Simulation summary

At the PBEsol level, K₂Li₂TiS₄ (space group #1) shows a mean atomic volume of 23.4 Å^3/atom.

According to rigid-ion Morse (force field), SiGe3O8 (space group Cc) has a mean atomic volume of 13.5 Å^3/atom.

According to r²SCAN, Cu₄Si₂Te₅Se (space group #1) has a mean atomic volume of 25.1 Å^3/atom.

At the EAM (force field) level, Co₃Al (space group #187) (remark: doubtful: it relaxed to a cell whose proportions differ from the given one's by over 8%) shows a mean atomic volume of 12.3 Å^3/atom.

According to MEAM (force field), Mn₅Fe (space group #65) has a mean atomic volume of 12.4 Å^3/atom.

According to PBEsol, CaMg2Ag4 (space group I4/mmm) has a mean atomic volume of 19.7 Å^3/atom.

According to PBEsol, Au₂Cu₃InSn₆ (space group #148) has a mean atomic volume of 21.2 Å^3/atom.

According to PBEsol, La₄Sn₃PbO₄ (space group #107) has a mean atomic volume of 22.9 Å^3/atom.